{"compound": "Ca₃BPO₃", "space_group": "P6₃/mmc, #194", "method": "r2SCAN+D4", "static dielectric constant": 13.1}
{"compound": "HfSiSe₄", "space_group": "I4₁/amd, #141", "method": "r2SCAN+D3(BJ)", "static dielectric constant": 16.4}
{"compound": "SrCaTi2N4", "space_group": "P4mm", "method": "GGA-PBEsol", "remark": "doubtful", "static dielectric constant": 33.7}
{"compound": "strontium hafnate (SrHfO₃)", "space_group": "Cmcm, #63", "system": "biaxially strained by +1% in the (001) plane", "method": "r²SCAN", "static dielectric constant": 38.2, "experimental value": "unstrained SrHfO3 (Pnma): static permittivity = 19 (approximate value)"}
{"compound": "FrTl₂NbS₄", "space_group": "I-42m, #121", "system": "-0.8% uniaxial deformation along [110]", "method": "r²SCAN", "static dielectric constant": 16.0}
{"compound": "NaLiCdO2", "space_group": "P3m1", "system": "+1.5% biaxial strain in the (11-20) plane", "method": "r2SCAN+D4", "static dielectric constant": 10.0}
{"compound": "ordered Cd₀.₂₅Hg₀.₇₅F₂", "space_group": "Pm, #6", "method": "GGA-PBEsol", "remark": "doubtful", "static dielectric constant": 15.2}
{"compound": "Rb₂TlInO₄", "space_group": "P2/m, #10", "system": "biaxially strained by -2% in the (010) plane", "method": "r2SCAN+D3(BJ)-ATM", "static dielectric constant": 11.3}
{"compound": "ordered In₀.₂₅Al₀.₇₅P", "space_group": "P3m1, #156", "system": "shear strain of +6.75% between the [0001] and [1-100] directions", "method": "GGA-PBEsol", "static dielectric constant": 11.4}
{"compound": "K₂RbSc₃S₆", "space_group": "Cm, #8", "method": "GGA-PBEsol", "static dielectric constant": 14.4}
{"compound": "wurtzite BP", "space_group": "P63mc", "system": "-1.2% uniaxial strain along [0001]", "method": "SOGGA11", "static dielectric constant": 9.6, "experimental value": "unstrained BP (zincblende, F-43m): static permittivity = 11 (300 K)"}
{"compound": "cotunnite HfO2", "space_group": "Pnma", "system": "+2.4% biaxial strain in the (001) plane", "method": "GGA-PBEsol", "static dielectric constant": 32.8, "experimental value": "unstrained HfO2 (phase not stated): static permittivity = 25 (298 K)"}